DFT results

vdW-DF-cx gives Tl₂PdF₃Br (Amm2) (+4.5% shear, axes [001] and [100]) (remark: doubtful) a harmonic mean of the directional hole effective masses of 2.299 m_0. v2-sregTM gives TiPt₂SSe₅ (P3m1) (biaxially strained by +3% in the (0001) plane) a computed band gap of 0.00 eV. HSEsol gives Au₂InBi (P4/mmm) (uniaxial [100] strain of -0.75%) (remark: doubtful: the k-mesh, or the interpolation on it, may be too coarse) a mean atomic volume of 23.7 Å3/atom. MACE-MPA-0 (machine-learned potential) predicts that Ta₆CuC₃S₆ (C2/m) has a bulk modulus of 94 GPa. LAK predicts that Sr₂Pd₄As₃Bi (P4̄m2) has a N(E) within ~0.2 eV of EF of 0.472 states/eV per atom. HSE06 gives Cd4MgBeSe4Te2 (Pmm2) (at 3 GPa) a computed direct band gap of 1.777 eV. HSE06 predicts that Hf₂Cu₂PbSiAs₂ (P4̄m2) has a min. optical phonon freq. at Γ (imag. as negative) of 59.20 cm^-1. GGA-PBEsol predicts that Y₂MoCo₂ (Immm) has a mean atomic volume of 18.0 Å3/atom. GGA-PBEsol gives CuAsSe₄ (C2/c) a mean atomic volume of 24.4 Å3/atom. GFN1-xTB (tight binding) predicts that Al5Ga3P4As4 (P1) (-1.5% uniaxial strain along [100]) has a mean atomic volume of 17.6 Å3/atom. SCAN gives SnGe₄S₂Te₃ (I4mm) (remark: doubtful: it includes the strain energy of another functional's geometry) a formation energy of -0.06 eV per atom. r²SCAN predicts that KAg₃CdC₆N₆ (P312) (biaxially strained by +1% in the (0001) plane) has a conduction-band effective mass of 0.58 m_0. M06-2X predicts that Sr4SiGeO8 (Cmmm) has a computed band gap of 8.59 eV. HSE06 predicts that SrPbGe2O6 (Fm-3m) (-0.75% uniaxial strain along [111]) has a computed direct band gap of 1.950 eV, an energy difference ΔE with respect to the unstrained lattice of 0.817 meV per atom and a uniaxial stress (+ tensile, − compressive) of -2.871 GPa. PET-OMat-S (machine-learned potential) predicts that MgZn6Te7 (R3m) has a shear modulus (VRH average) of 17.46 GPa, a VRH-averaged elastic modulus E of 45.62 GPa, an elastic stiffness coefficient c11 of 66.46 GPa, an elastic stiffness coefficient c12 of 27.29 GPa, an elastic stiffness coefficient c13 of 22.67 GPa and an elastic stiffness coefficient c33 of 75.56 GPa. r²SCAN predicts that CrIr₂Zn (P4/mmm) has a mean atomic volume of 13.3 Å3/atom.